A slab model of the (11-20) surface of NiCo2Ir (thickness of about 8 Å, with substitution of the outermost Co by Ru) was studied in r2SCAN meta-GGA (remark: doubtful: this method may have relaxed the cell to another structure than the given one), where its density of states within about 0.2 eV of the Fermi energy equals 0.811 states/eV per atom, its spin polarisation in the vicinity of the Fermi level equals -32.93 % and its largest on-site spin moment equals 2.053 μB.

Within optB86b-vdW, Sn3Pd2RhYLa2 (space group Amm2, orthorhombic) is found to have a density of states within about 0.2 eV of the Fermi energy of 0.486 states/eV per atom.

Within GGA-PBEsol, Al6CuLa2Si4(10-11) (space group R-3m, rhombohedral) (10.8 Å thin film) is found to have a density of states within about 0.2 eV of the Fermi energy of 0.351 states/eV per atom.

Ag3Hf(100) (space group P4/nmm, tetragonal) (8.0 Å thin film) was studied in SG4, where its density of states within about 0.2 eV of the Fermi energy equals 0.515 states/eV per atom.

The (001) surface of NbW2Mo8 (space group C2/m) (11.9 Å film) was studied in vdW-DF2, where its density of states within about 0.2 eV of the Fermi energy equals 0.705 states/eV per atom.

Within HSE06 hybrid DFT, CaBaSb(001) (space group P4/nmm, tetragonal) (17.6 Å thin film) is found to have a density of states within about 0.2 eV of the Fermi energy of 1.504 states/eV per atom.

Within GGA-PBEsol, Cu3Ni (space group R-3m, rhombohedral) is found to have a density of states within about 0.2 eV of the Fermi energy of 0.542 states/eV per atom.

A slab model of the (001) surface of InAg5Au6 (thickness ≈ 12 Å, indexed as {110} in the underlying tetragonal cell, Hg substituted for the outermost Au) was studied in SG4 (remark: doubtful), where its density of states within about 0.2 eV of the Fermi energy equals 0.296 states/eV per atom.

InPt4(001) (space group Imma, orthorhombic) (6.9 Å thin film) was studied in r2SCAN meta-GGA, where its density of states within about 0.2 eV of the Fermi energy equals 0.946 states/eV per atom.

Within HSE12, Rh3V (space group P6_3/mmc, hexagonal) is found to have a density of states within about 0.2 eV of the Fermi energy of 0.424 states/eV per atom.

Within WC, SnAgSc(11-20) (space group P-6m2, hexagonal) (7.0 Å thin film) is found to have a density of states within about 0.2 eV of the Fermi energy of 0.800 states/eV per atom.

SnNi2(10-10) (space group P6_3/mmc, hexagonal) (11.0 Å thin film) was studied in SOGGA, where its density of states within about 0.2 eV of the Fermi energy equals 0.733 states/eV per atom.

Within DFT-LDA, Pt5Cr (space group P4/mmm, tetragonal) is found to have a density of states within about 0.2 eV of the Fermi energy of 1.280 states/eV per atom and a largest on-site spin moment of 0.001 μB.

Within HSE12s, a (11-20) film of LaFe2Si (about 8 Å thick (on the ordered crystal's own axes), with Os for the outermost Fe) is found to have a density of states within about 0.2 eV of the Fermi energy of 0.501 states/eV per atom, a spin polarisation in the vicinity of the Fermi level of -11.14 % and a largest on-site spin moment of 2.954 μB.

Within TASK, AlAu(001) (space group P4/nmm, tetragonal) (5.3 Å thin film) (remark: doubtful) is found to have a density of states within about 0.2 eV of the Fermi energy of 0.249 states/eV per atom.

Within GGA-PBEsol, SiSn(001) (space group I2_13, cubic) (slab thickness 10.7 Å, H-passivated) is found to have a density of states within about 0.2 eV of the Fermi energy of 0.181 states/eV per atom and a surface energy referenced to the bulk and molecular H2 of 0.193 J/m².

Within WC, Cu5Mg(100) (space group C2/m, monoclinic) (3.9 Å thin film) is found to have a density of states within about 0.2 eV of the Fermi energy of 0.329 states/eV per atom.

NbTiGe (space group I4/mmm, tetragonal) was studied in vdW-DF2, where its density of states within about 0.2 eV of the Fermi energy equals 0.567 states/eV per atom.

The (100) surface of YZrAs (space group I4/mmm) (6.1 Å film) was studied in r2SCAN meta-GGA, where its density of states within about 0.2 eV of the Fermi energy equals 1.177 states/eV per atom.

Within GGA-PBEsol, MgLaPt2Al2 (space group P-3m1) is found to have a density of states within about 0.2 eV of the Fermi energy of 0.602 states/eV per atom.

Within GGA-PBEsol, a (010) film of Nb3Pd (about 9 Å thick ({110} on the underlying cubic axes), with Cr for the outermost Nb) (remark: doubtful) is found to have a density of states within about 0.2 eV of the Fermi energy of 0.961 states/eV per atom, a spin polarisation in the vicinity of the Fermi level of -11.56 % and a largest on-site spin moment of 3.090 μB.

ZrNb3Al2C2 (space group P3m1) was studied in HSE06 hybrid DFT, where its density of states within about 0.2 eV of the Fermi energy equals 0.334 states/eV per atom.

Within HSE06 hybrid DFT, RhLaAsF(101) (space group P4/nmm, tetragonal) (10.9 Å thin film) is found to have a density of states within about 0.2 eV of the Fermi energy of 0.198 states/eV per atom.

Within GGA-PBEsol, Mo2TaTi(001) (space group Cmcm, orthorhombic) (4.5 Å thin film) is found to have a density of states within about 0.2 eV of the Fermi energy of 1.448 states/eV per atom.

RhRuTi2(110) (space group Fm-3m, cubic) (8.6 Å thin film) was studied in r2SCAN meta-GGA, where its density of states within about 0.2 eV of the Fermi energy equals 0.591 states/eV per atom.

CoRuTa (space group P6_3/mmc, hexagonal) was studied in HSE06 hybrid DFT, where its density of states within about 0.2 eV of the Fermi energy equals 0.403 states/eV per atom.

Within MS1, SnZr2Mg (space group I4/mmm, tetragonal) is found to have a density of states within about 0.2 eV of the Fermi energy of 0.578 states/eV per atom and an avg. Fermi velocity vF of 4.431 10⁵ m/s.

Within r2SCAN meta-GGA, a slab model of the (101) surface of PdCo2Fe2 (≈11-Å-thick layer with the outermost Co substituted by Ir, indices in the ordered crystal's lattice basis) is found to have a density of states within about 0.2 eV of the Fermi energy of 0.627 states/eV per atom, a spin polarisation in the vicinity of the Fermi level of -43.62 % and a largest on-site spin moment of 3.177 μB.

Al5Mn2V(100) (space group I4/mmm, tetragonal) (9.5 Å thin film) was studied in GGA-PBEsol, where its density of states within about 0.2 eV of the Fermi energy equals 0.460 states/eV per atom, its spin polarisation in the vicinity of the Fermi level equals -20.10 % and its largest on-site spin moment equals 2.966 μB.

Within HSE06 hybrid DFT, SnCu2Ca2(010) (space group C2/c, monoclinic) (11.2 Å thin film) is found to have a density of states within about 0.2 eV of the Fermi energy of 0.260 states/eV per atom.

Within r2SCAN meta-GGA, InIrY2(110) (space group P4/mmm, tetragonal) (12.1 Å thin film) (remark: doubtful) is found to have a density of states within about 0.2 eV of the Fermi energy of 0.564 states/eV per atom.

RhPt3 (space group I4/mmm) was studied in GGA-PBEsol, where its density of states within about 0.2 eV of the Fermi energy equals 1.825 states/eV per atom and its avg. Fermi velocity vF equals 3.622 10⁵ m/s.